Within HSE, a neutral S vacancy defect (next to 3 Mg and 1 Zn) in monoclinic Zn2HgMg2S5 in Cm (simulation box of 30 atoms) is found to have a calculated maximum gap around the Fermi energy of 2.170 eV and a calculated HOMO-LUMO gap of 2.170 eV.
Within DFT-LDA, monoclinic Sn2Sc8Se3S3 in C2/m (remark: doubtful: it includes the strain energy of another functional's geometry) is found to have an E_form of -1.6 eV/atom.
A neutral N vacancy defect in AlTi3CN MAX phase in P-3m1 (48-atom supercell, elemental reference states) was studied in r²SCAN, where its E_form equals 4.0 eV.
Within r²SCAN, tetragonal Pd9V2Mg in P4/mmm is found to have a unit-cell parameter a of 3.873 angstrom and a c-axis lattice parameter of 11.78 angstrom.
A La atom occupying a Ca lattice site in tetragonal CaSi2 in I41/amd (1 in every 10 substituted) was studied in GGA-PBEsol, where its substitution energy E_sub equals -0.9 eV.
Within HSE, a (10-11) film of Zn4Al (about 10 Å thick ({733} on the underlying cubic axes)) is found to have a calculated bandgap of 0.0 eV.
Within r²SCAN, tetragonal Cu5Pt4 in I4/mmm is found to have a mass per unit volume of 15.09 g/cm³, an average nearest-neighbor distance of 2.624 angstrom, a unit-cell parameter a of 8.076 angstrom, a c-axis lattice parameter of 3.706 angstrom and an average distance between Pt and its 12 nearest neighbours of 2.678 angstrom.
MoWFe4Pt6 in I4/mmm was studied in GGA-PBEsol, where its mean density of states in a window of roughly ±0.4 eV centred on E_F equals 0.752 states/eV per atom, its spin polarization P close to the Fermi level equals -22.72 %, its maximum atom-resolved spin moment equals 2.894 Bohr magnetons and its enthalpy of mixing ΔH_mix from the P4/mmm end members MoFe2Pt3 and WFe2Pt3 equals -1.939 meV/atom.
Within GGA-PBEsol, a neutral Cu-on-S antisite defect in orthorhombic VCu3S2Te2 in Cmm2 (simulation box of 32 atoms) is found to have a calculated HOMO-LUMO gap of 0.000 eV and a calculated maximum gap around the Fermi energy of 0.232 eV.
Within PET-OMAD-S (machine-learned potential), Al substituting for In (site 1 of 2) in In3Te4 in R-3m (1 in 12) (remark: doubtful: it includes the strain energy of another functional's geometry) is found to have a substitution energy E_sub of -0.1 eV.
Within vdW-DF3-opt2, a (110) slab of tetragonal CuRhTi in I4mm (6.7 Å slab) (remark: doubtful: it includes the strain energy of another functional's geometry) is found to have a surface energy γ of 2.0 J/m².
Within GGA-PBEsol, a Sb atom occupying a N lattice site (next to 2 Ge and 1 Hf) in monoclinic HfGeN2O in Cm (1 in every 14 substituted) is found to have a substitution energy E_sub of 1.6 eV.
Within HSE, V substituting for Ti in ScTiNi in P-62m (1 in 9) is found to have a spin polarization P close to the Fermi level of 4.38 %, a net μ_spin per cell of 0.597 Bohr magnetons and a maximum atom-resolved spin moment of 1.945 Bohr magnetons.
Within HSE, the (100) surface of CrB-type NbB in Cmcm (4.9 Å film) is found to have a mean density of states in a window of roughly ±0.2 eV centred on E_F of 0.424 states/eV per atom.
A neutral Pd vacancy defect (site 3 of 5) in tetragonal Pd14MnNb in P4/mmm (simulation box of 32 atoms) was studied in r²SCAN, where its mean density of states in a window of roughly ±0.4 eV centred on E_F equals 0.938 states/eV per atom, its spin polarization P close to the Fermi level equals -7.17 %, its net μ_spin per cell equals 10.05 Bohr magnetons and its maximum atom-resolved spin moment equals 4.280 Bohr magnetons.
Within r²SCAN, Hf3S4Te2 in P3m1 is found to have a mean density of states in a window of roughly ±0.4 eV centred on E_F of 0.191 states/eV per atom.
The (110) surface of MgAgSn in F-43m (18.2 Å film) was studied in MS-B86bl, where its mean density of states in a window of roughly ±0.2 eV centred on E_F equals 0.395 states/eV per atom.
Within r2SCAN+rVV10, a Zn atom occupying an Ag lattice site (site 2 of 5) in orthorhombic Sn2CuAg5 in Fmm2 (1 in every 20 substituted) is found to have a mean density of states in a window of roughly ±0.4 eV centred on E_F of 0.248 states/eV per atom.
Within HISS, a (11-20) slab of rhombohedral Zn3Mg2SSe4 in R3m (6.0 Å slab) is found to have an ionization potential (IP) of 6.8 eV.
Within DFT-LDA, the (100) surface of CaRuCuSi2 in I-4m2 (8.0 Å film) is found to have a calculated bandgap of 0.0 eV.
A neutral Zn vacancy defect in cubic Zn4ScLa in F-43m (simulation box of 24 atoms) was studied in HSE, where its mean density of states in a window of roughly ±0.4 eV centred on E_F equals 0.495 states/eV per atom.
cubic Pb2SiGeO6 in Fm-3m was studied in r²SCAN, where its calculated bandgap equals 0.9 eV.
Within optB88-vdW, a (0001) film of Ir2In3 (about 11 Å thick, with Cd for the outermost In) is found to have a mean density of states in a window of roughly ±0.2 eV centred on E_F of 0.456 states/eV per atom.
The (101) surface of Mn2FeAl3 in P4/mmm (8.1 Å film) was studied in GGA-PBEsol, where its average nearest-neighbor distance equals 2.480 angstrom, its geometric slab thickness excluding atomic radii equals 7.292 angstrom and its shortest interatomic distance d_min equals 2.399 angstrom.